Simulation summary

[r2SCAN+rVV10] Ga1 P2 Y1 (P3m1): formation energy = -0.7 eV per atom
[PBE] Al2 Ni1 Rh1 (P4/mmm): formation energy = -0.8 eV per atom
[PBEsol] La2YTaO7 (Cmmm): formation energy = -3.4 eV per atom
[SevenNet-l3i5 (machine-learned potential)] Al4 Bi3 Ga1 O12 (R3): formation energy = -2.1 eV per atom
[r2SCAN] ordered Hf1.5Zr0.5N (Immm) (remark: doubtful: it includes the strain energy of another functional's geometry): formation energy = -1.4 eV per atom
[MACE-MPA-0 (machine-learned potential)] HfWSi4 (F222): formation energy = -0.3 eV per atom
[PBE] B1 Co2 Cr1 Sb1 (Cmcm): formation energy = 0.1 eV per atom
[PET-MAD-S 1.6 (machine-learned potential)] Cd2ZnTe3 (Cm): formation energy = -0.6 eV per atom
[PBE+U] BaMnOF4 (Fdd2): formation energy = -3.0 eV per atom
[PBEsol] MgZnAsBr (R3m): formation energy = -0.5 eV per atom
[PBE] Cu1 O2 Zn1 (P3m1): formation energy = -0.9 eV per atom
[LDA] dirubidium sulfide (Pnma): formation energy = -1.1 eV per atom [measured: Rb2S (Fm-3m): formation enthalpy = -361 kJ/mol, or -1.25 eV/atom (298 K)]
[PBE] Na3 Se4 Y1 Zn1 (P-43m): formation energy = -1.0 eV per atom
[PBEsol] Bi1 Na1 Te2 (P4/mmm): formation energy = -0.4 eV per atom
[r2SCAN] ordered Mg0.5Zn0.5HfO3 (R3) (remark: doubtful: it includes the strain energy of another functional's geometry): formation energy = -3.1 eV per atom
[r2SCAN] tetragonal perovskite strontium tin oxide: formation energy = -2.5 eV per atom
[PBE] ordered Hf0.125Zr0.75Ti0.125N (P2/m) (remark: doubtful: it includes the strain energy of another functional's geometry): formation energy = -1.8 eV per atom
[LDA] PbHg5S3Se3 (Cm) (remark: doubtful: it includes the strain energy of another functional's geometry): formation energy = -0.2 eV per atom
[PBEsol] W6GaAl (Pm-3): formation energy = 0.0 eV per atom
[rSCAN] Hg7 S5 Se2 (R3m) (remark: doubtful: it includes the strain energy of another functional's geometry): formation energy = -0.2 eV per atom
[PET-MAD-S 1.6 (machine-learned potential)] ordered W0.5Mo0.5Se2 (P-3m1) (remark: doubtful: it includes the strain energy of another functional's geometry): formation energy = -0.7 eV per atom
[PBEsol] In4SeS3 (Pm): formation energy = -0.5 eV per atom
[PBEsol] Fe8 Ni3 Pt1 (P-3m1): formation energy = 0.1 eV per atom
[LAK] Ge1 Li2 Pb1 S4 (C2/m) (remark: doubtful: it includes the strain energy of another functional's geometry): formation energy = -0.8 eV per atom